DFT results

post-reactive complex for Ta(CH3)3I2 + Al(CH3)3 → Ta(CH3)4I + Al(CH3)2I (ligand exchange, gas phase), total electron spin 0; ωB97X-D3(BJ); Ta-I distance (bond that the reaction breaks) 2.92 Å; Ta-I Mayer bond order (bond that the reaction breaks) 0.61; Al-C distance (bond that the reaction breaks) 5.28 Å; Al-C Mayer bond order (bond that the reaction breaks) 0.00; Ta-C distance (bond that the reaction forms) 2.16 Å; Ta-C Mayer bond order (bond that the reaction forms) 1.09